Calculated properties

With LDA, we obtain for the (11-20) face of rhombohedral ordered CaSe0.5Te0.5 (space group R-3m) (4.4 Å film) an electron affinity of 2.15 eV.
Calculations on the (110) face of tetragonal ordered MgS0.5Se0.5 (space group P4/mmm) (5.3 Å film) with LDA yield an electron affinity of 3.08 eV.
Calculations on a two-dimensional crystal of monoclinic ordered BiBr0.5I2.5 (space group Cm) (1 layer) with r²SCAN+rVV10 (remark: doubtful) yield an electron affinity of 3.93 eV.
With PBEsol, we obtain for a two-dimensional crystal of ordered BiBr2.5Cl0.5 (remark: doubtful) an electron affinity of 4.25 eV.
With PBE+D3(BJ), we obtain for a two-dimensional crystal of monoclinic BiSb3Se2Te4 (space group Cm) (1 layer) an electron affinity of 4.31 eV.
Calculations on the (010) surface of SnSiO4 (space group Cmmm) (6.5 Å film) with r2SCAN yield an electron affinity of 5.48 eV.
Calculations on a sheet of Bi4S3Te3 with LDA yield an electron affinity of 5.19 eV.
With PBEsol, we obtain for the (10-10) face of trigonal Ga3AlIn2N6 (space group P31m) (9.9 Å film) an electron affinity of 4.24 eV.
Calculations on a two-dimensional crystal of rhombohedral TaNbMo2O11 (space group R3m) (2 layers) with PBE+D3(BJ) (remark: doubtful) yield an electron affinity of 6.41 eV.
With HSE06@PBE, we obtain for a two-dimensional crystal of monoclinic ordered Sn0.5Ge0.5Se (space group P21/m) (2 layers) an electron affinity of 3.78 eV.
With PBE+D3(BJ), we obtain for a sheet of Janus PtSSe (space group P3m1) (2 layers) (remark: doubtful) an electron affinity of 4.24 eV.
Calculations on the (110) surface of NaAgO (space group F-43m) (5.9 Å film) with PBEsol yield an electron affinity of 3.39 eV.
Calculations on the (100) surface of TeSe (space group C2) (11.0 Å film) with PBEsol yield an electron affinity of 4.81 eV.
Calculations on the (110) face of cubic lithium antimonide (13.9 Å film) with PBE yield an electron affinity of 2.82 eV. Measurements on Li3Sb (hexagonal, P63/mmc) find an electron affinity of 2.9 eV (n-type photocathode).
With PBE, we obtain for the (0001) face of hexagonal NaMo3S3 (space group P63/m) (4.4 Å film) an electron affinity of 4.04 eV.
With PBEsol, we obtain for the (010) face of orthorhombic germanium diselenide (GeSe2) (space group Fdd2) (9.8 Å film) an electron affinity of 4.67 eV.